r²SCAN + SOC predicts that WFeNi2 (#139) has an orbital moment per W atom (M ∥ c) of 0.033 μB, an orbital moment μL of W for spins parallel to the a axis of 0.002 μB and an orbital moment μL of Ni for spins parallel to the a axis of 0.017 μB.

DFT-r2SCAN predicts that Ir-193 Mossbauer data on Fe7Ir (#123) has a QS(Ir) of 0.06 mm/s.

r²SCAN + SOC predicts that Zr6O11 (Pmm2) (remark: The undoped crystal's own electrons and holes change the coefficient by 10 μV/K or more up to 10¹⁸ per cm³ at 600 K and up to 10¹⁹ at 900 K, and the second set's often at heavier doping and lower temperature too. Those values hang on the gap, and on giving electrons and holes the same relaxation time. r2SCAN usually makes a gap too narrow. HSE06 gives these bands a gap of 1.15 eV) has an intrinsic conductivity normalised by the relaxation time τ at 300 K of 7.5e-06 ×10¹⁸ per Ω m s.

DFT-r2SCAN gives Yb on Cd2SeTe(001) an interfacial energy σ of -3.44 J m⁻².

r²SCAN+rVV10 gives hexagonal BN(0001) on a SiO2(101) [I-42d] substrate a work per unit area to separate the interface into two free surfaces of 0.17 J m⁻², a shortest interfacial contact distance of 2.70 Å and an interfacial dipole of 0.07 eV.

r²SCAN with HSE06 band edges gives O-site N in ordered Sr0.75Ca0.25O (#65) (Wyckoff position 4h (0.26, 0, 0.5), at the chemical potential limit most favourable to the defect) a formation energy (EF = Eg/2) of 1.10 eV.

HSE06 + SOC predicts that holes in beta1-K2ThF6 (remark: The holes are so heavy that they may hop rather than move in bands, which the calculation assumes) has a S at carrier concentration 1e+18 cm⁻³ and T = 300 K of 772 μV/K, a S at carrier concentration 1e+19 cm⁻³ and T = 300 K of 574 μV/K, a S at carrier concentration 1e+20 cm⁻³ and T = 300 K of 376 μV/K and a S at carrier concentration 1e+21 cm⁻³ and T = 300 K of 176 μV/K.

DFT-HSE06 gives Cl at an interstitial site in a-O0.6667Zr0.3333 (arithmetic mean over sites) (remark: this method missed its lab check; a learned potential made the glass; only 2 of 6 sites gave a value) a vertical defect level above Ev, charge state 0 to +1 of 0.00 eV.

r²SCAN+U gives Sr4CoIr3O12 (#2) an AU of 0.17.

DFT-HSE06 gives Cu on Al's site in amorphous AlN (remark: this method missed its lab check in oxides; a learned potential made the glass) a σ[ε_vert(0→-1) − E_VBM] over sites of 0.41 eV, a σ[ε_vert(-1→-2) − E_VBM] over sites of 0.59 eV and a σ[ε_vert(-2→-1) − E_VBM] over sites of 0.35 eV.

r²SCAN with HSE06 band edges gives a native Sc interstitial in thortveitite (Sc2Si2O7) (under the most favorable growth conditions for the defect) (remark: further charges may be stable) a formation energy (EF = Eg/2) of 1.20 eV.

r²SCAN with HSE06 band edges gives Sb on Sn's site in pyrite-type SnO2 (Pa-3) (in the growth that favours it most) (remark: further charges may be stable) a formation energy at the VBM for charge state 0 of 0.06 eV.

DFT-r2SCAN predicts that Au-197 Mossbauer data on Ba6IrAu2 (#58) has a QS(Au) of 0.59 mm/s, an EFG Vzz (Au) of 5.58 ×10²¹ V/m² and an EFG asymmetry parameter η at the Au site of 0.02.

r²SCAN+rVV10 shifted to the HSE06 gap gives C8H8N2O4 (P-1) an Abbe's number of 6.5.

DD-RSH-CAM predicts that interstitial V in tetragonal scheelite BiVO4 (I41/a) has a (+4/+5) CTL above the VBM of 0.97 eV, a (+2/+3) CTL above the VBM of 1.83 eV and a (+2/+3) CTL below the CBM of 2.08 eV.

HSE06 + SOC predicts that ZnGeAs2 (#115) has an intrinsic Saa(300 K) of -99 μV/K, an intrinsic Saa(600 K) of -91 μV/K, an intrinsic Saa(900 K) of -77 μV/K, a c-axis Seebeck coefficient αc (undoped, T = 300 K) of -146 μV/K, a c-axis Seebeck coefficient αc (undoped, T = 600 K) of -93 μV/K and a c-axis Seebeck coefficient αc (undoped, T = 900 K) of -66 μV/K.

DFT-r2SCAN predicts that Sc2VCo3 (#194) has a d ln μ/d ln V of the magnetic moment μ of 27.1.

DFT-r2SCAN gives the ErPt3/ZnO(000-1) interface an interfacial energy σ of -0.49 J m⁻².

r²SCAN+rVV10 gives C2/m Ga2O3(100) on Imma Zn2SnO4(001) [spinel (100)] a work per unit area to separate the interface into two free surfaces of 2.06 J m⁻² and an interfacial dipole of 0.46 eV.

r²SCAN+U predicts that CaY3Ti4O12 (#1) has an electron effective mass along a direction 4° from [110] of 2.6 mₑ, an electron effective mass along a direction 12° from [1−10] of 9.0 mₑ and a conduction-band effective mass at 10° from the normal to the (001) plane of 20 mₑ.

DFT-r2SCAN predicts that the 197Au Mössbauer spectrum of Sr2AuZnSn2 (P-6m2) has a QS(Au) of 2.82 mm/s, an EFG Vzz (Au) of 26.6 ×10²¹ V/m² and an EFG asymmetry parameter η at the Au site of 0.00.

DFT-r2SCAN gives CaLa2Au (#99) an EFG Vzz (Ca) of 0.24 ×10²¹ V/m², an EFG asymmetry parameter η at the Ca site of 0.23, a magnitude of e²qQ/h at the Ca site of 0.235 MHz, a Ca NQR frequency ν_NQR (highest line) of 0.050 MHz, an EFG Vzz (Au) of -8.92 ×10²¹ V/m² and an EFG asymmetry parameter η at the Au site of 0.00.

DFT-r2SCAN predicts that the Ti 2p level in TiAu4 (#87) (reference: titanium, in space group 194) has a core-level binding energy shift of 0.26 eV and a relaxation contribution to the binding energy shift of -0.98 eV.

DFT-r2SCAN predicts that La2Ir2Ga3 (#12) has a magnitude of e²qQ/h at the Ir site of 446 MHz and an Ir NQR frequency ν_NQR (highest line) of 227 MHz.

r²SCAN+rVV10 shifted to the HSE06 gap predicts that KBeInF4 (#11) has a coefficient of direct absorption for 589 nm light of 14 per μm.

r²SCAN + SOC predicts that Mg2Co3Ga4 (#69) has a magnetocrystalline anisotropy coefficient of 0.081 MJ/m³ and an E_MAE of 0.022 meV per magnetic atom.

r²SCAN with HSE06 band edges predicts that a vacancy on the O sublattice in Mg3V2O8 (#166) (Wyckoff site 18h, x = 0.15, y = 0.85, z = 0.58) (remark: further charges may be stable) has a number of singly occupied orbitals in the 0 charge state of 2.

DFT-r2SCAN gives Cs2HgPdF6 (#139) a magnitude of e²qQ/h at the Hg site of 362 MHz and a Hg NQR frequency ν_NQR (highest line) of 181 MHz.

DFT-r2SCAN gives Fr2YbAgF6 (#225) a saturation magnetisation μ_0M_s of 0.059 T.

DFT-r2SCAN gives shandite-type Pd3Tl2S2 a spectral width of the hyperbolic regime of 0.00 eV.